Li₂VSe₂ (P-4m2, No. 115) by MACE-MPA-0 (machine-learned potential) → bulk modulus 28 GPa
Cu₂CdSnO₄ (P-3m1, No. 164), (11-20)-plane biaxial strain: +1.6%, cell clamped out of plane by r2SCAN meta-GGA (remark: doubtful: the average over energy may be far from the value at the Fermi level itself, and can even change the other way) → DOS within ~0.2 eV of E_F 0.585 states/eV per atom
TaTiSi2 (Pmc21) by DFT (PBE) (remark: doubtful) → density of states at the Fermi level 0.447 states/eV per atom
B₃NPAs (P3m1, No. 156) by DFT (PBEsol) → ΔH_f -0.07 eV atom⁻¹